Hg5Pb3Se8 (P3m1) by r2SCAN -> volume 33.0 Å³ per atom